DFT results

| compound | symmetry | theory | magnetization M [μB/atom] |
|---|---|---|---|
| boron trioxide | No. 146 | r²SCAN | 0.0 |
| NaZnZr2F11 | C2/m | r²SCAN | 0.0 |
| B4RhRu3Ta2 | No. 1 | PBE | 0.0 |
| hexagonal yttrium oxysulphide | No. 164 | rev-vdW-DF2 | 0.0 |
| AlInLiRh | No. 216 | r²SCAN | 0.0 |
| AlMgZn | No. 38 | r²SCAN | 0.0 |
| GaHf2Sb3 | No. 115 | r2SCAN+rVV10 | 0.0 |
| B3C4CaN | No. 25 | HSE06 | 0.0 |
| BaMg2 | Fd-3m | r2SCAN+rVV10 | 0.0 |
| BiSbI4Cl2 | Cm | r2SCAN+D4 | 0.0 |
| MgPtGe | Pnma | r²SCAN | 0.0 |
| LiPd3H2 | Cmmm | r²SCAN | 0.0 |
| AuNaTe2 | No. 12 | r2SCAN+rVV10 | 0.0 |
| Cs2PbSe2 | Pm | r²SCAN | 0.0 |
| F5O2RbTi2 | No. 47 | r²SCAN | 0.0 |
| matlockite-type lead fluoroiodide | - | HSE06 | 0.0 |
| tin dioxide | No. 12 | r²SCAN | 0.0 |
| antiperovskite InLa3O | No. 221 | r²SCAN | 0.0 |
| K2Li3TlO4 | P-1 | r²SCAN | 0.0 |
| Be2F8K3Na | No. 164 | r²SCAN | 0.0 |
| InAlWO6 | P42nm | HSE06 | 0.0 |
| MoO6RbV | No. 1 | r²SCAN | 0.0 |
| As3Br3O3 | No. 157 | r2SCAN+D4 | 0.0 |
| AgBLi2 | No. 164 | r²SCAN | 0.0 |
| InO2Rb | No. 122 | r²SCAN | 0.0 |
| Ac2BaTe4 | No. 122 | r2SCAN+rVV10 | 0.0 |
| Lu2Si2O7 | Fd-3m | r²SCAN | 0.0 |
| F2O3ScTa | No. 15 | r²SCAN | 0.0 |
| Ga2Pt3Zn | No. 191 | r²SCAN | 0.0 |
| CaK4O4Zn | No. 23 | r²SCAN | 0.0 |
| Ca3GaN3 | No. 8 | r²SCAN | 0.0 |
| cubic BaZrO3 | Pm-3m | r2SCAN+rVV10 | 0.0 |